crystal	case	method	remark	energy barrier from the adsorbed state [eV]	ETS − E_separated reactants [eV]	backward barrier from the adsorbed product state [eV]
amorphous SiO2 with an OH coverage of 4.1 nm⁻²	etch step (*O)2SiF(OH) + HF(g) + HF(g) → (*O)SiF2(OH) + *OH + HF(g) (HF breaking the Si-O back bond, with a second HF as the proton's relay), at a site where one Si atom starts bonded to F at 1.59, O at 1.59, O at 1.61, O at 1.63 Å, 1.45 nm² cell	r2SCAN+rVV10	this method missed its lab check on barriers; one patch of a glass that a learned potential made; one site of one small amorphous model; the reference surface relaxed to a lower form; the surface is metastable, as it has a lower form	0.82	-0.44	0.64